Calculated properties

According to revTPSS, a neutral Sr-site vacancy (V_{Sr}) in a sheet of SrGe2As2 (35-atom supercell, referenced to the pure elements) (remark: doubtful: it includes the strain energy of another functional's geometry) has a defect formation energy of 2.99 eV.

At the PBEsol level, Pt2NiCu3 (C2/m) (remark: without LO-TO splitting) shows a highest optical phonon frequency at Γ of 261 cm^-1.